First-principles data

[optB88-vdW//rev-vdW-DF2] cyclo[C(CH3)CH2CH2CH2CH]_ads → cyclo[C(CH3)CH2CH2CHCH]_ads + H_ads at the iridium (100) surface (remark: the same calculation in rev-vdW-DF2 missed its lab check): activation barrier relative to the adsorbed reactant = 0.45 eV, E_a,app (from the gas-phase reactant) = -1.29 eV
[r2SCAN+rVV10//rev-vdW-DF2] RhCl(PF3)2* dissociation to Rh(PF3)2* + Cl* on CO/Rh(211) with 7.3 CO species/nm², surface cell area 1.78 nm² (remark: the same calculation in rev-vdW-DF2 missed its lab check on clean surfaces' barriers; it may split as it lands; the slab's lower magnetic state isn't used): activation barrier relative to the adsorbed reactant = 0.15 eV
[optB88-vdW//rev-vdW-DF2] the reaction Ru(CH2CHCHCH2)(PhEt)* → Ru(CH2CHCHCH2)* + PhEt* on Ru(0001) precovered with 1.3 PhEt per nm², 1.59 nm² cell, PhEt: ethylbenzene (remark: the same calculation in rev-vdW-DF2 missed its lab check on clean surfaces' barriers; an adsorbate's ring lies on the surface, and has nearly left its metal; an earlier saddle may be higher): activation barrier relative to the adsorbed reactant = 0.05 eV
[optB88-vdW//rev-vdW-DF2] splitting of surface-bound CH3CH(CH3)OH into surface-bound CH3C(CH3)OH and one H adatom on Mo(110) with C6H5C2H5 preadsorbed at an areal density of 1.7 nm⁻², 1.75 nm² cell, PhEt: ethylbenzene (remark: the same calculation in rev-vdW-DF2 missed its lab check on clean surfaces' barriers; the search may have missed a lower arrangement of the layer): activation barrier relative to the adsorbed reactant = 1.07 eV